Simulation summary

[r2SCAN+rVV10] hydroxylated rutile-SnO₂(110) carrying 4.7 terminal OH nm⁻² and 4.7 bridging OH nm⁻², reaction O-Sn(iPr)(NMe2)2* + H2O → O-Sn(iPr)(NMe2)(OH)* + HNMe2 (co-reactant's ligand exchange; following O-H* + Sn(iPr)(NMe2)3 → O-Sn(iPr)(NMe2)2* + HNMe2; the grafted Sn is bonded to one O of the surface), periodic surface cell, 1.29 nm² (remark: sensitive to the slab's thickness): transition-state interatomic distance of the H–N bond made in the reaction = 1.31 Å, transition-state interatomic distance of the Sn–O bond made in the reaction = 2.38 Å, TS bond length of the O–H bond that is cleaved = 1.20 Å, TS bond length of the Sn–N bond that is cleaved = 2.15 Å, lower bound on ν_imag at the transition state = 849 cm^-1
[r2SCAN+rVV10] amorphous Ta₂O₅ with 4.7 OH groups per square nanometer, reaction O-Zr(NMe2)3* + H2O → O-Zr(NMe2)2(OH)* + HNMe2 (co-reactant's ligand exchange; following O-H* + Zr(NMe2)4 → O-Zr(NMe2)3* + HNMe2; the grafted Zr is bonded to two O and one OH of the surface), periodic surface cell, 1.27 nm² (remark: one patch of a glass that a learned potential made; the reference surface relaxed to a lower form; the starting fragment isn't quite the equation's): transition-state interatomic distance of the H–N bond made in the reaction = 1.68 Å, transition-state interatomic distance of the Zr–O bond made in the reaction = 3.03 Å, TS bond length of the O–H bond that is cleaved = 1.01 Å, TS bond length of the Zr–N bond that is cleaved = 2.13 Å, lower bound on ν_imag at the transition state = 79 cm^-1